compound & space group & functional & reflectance (450 nm) [%] & reflectance (550 nm) [%] & reflectance (633 nm) [%] & reflectance (650 nm) [%] \\
\hline
orthorhombic GaIn₅Pd₆ & Cmmm, #65 & r²SCAN & 43 & 47 & 52 & 58 \\
orthorhombic Pt₂MoGe₃ & Pmc2₁, #26 & r²SCAN & 47 & 47 & 49 & 49 \\
tetragonal InRu₄Hf₅ & P4/mmm, #123 & r²SCAN & 47 & 53 & 55 & 56 \\
trigonal Al₆Ga₈Zn & P3̄, #147 & r²SCAN & 81 & 82 & 83 & 83 \\